First-principles data

## La4YTe5 in I4/m
r2SCAN+rVV10 results
5d-projected electron count per La site in the occupied bands: 2.2
4f-projected electron count per La site in the occupied bands: 0.2
occupied La 4f band center relative to the Fermi level: -1.93 eV
4d-projected electron count per Y site in the occupied bands: 2.1
5s-projected electron count per Te site in the occupied bands: 1.6
occupied Te 5s band center relative to the Fermi level: -12.38 eV

## CuZnF5 in No. 15
r²SCAN results
Pugh's ratio B/G: 2.86
P-wave velocity VP: 5.24 km s⁻¹
transverse acoustic velocity: 2.56 km s⁻¹
average sound velocity: 2.87 km s⁻¹
Debye temperature θD: 376 K
minimum lattice thermal conductivity κ_min: 1.1 W/(m·K)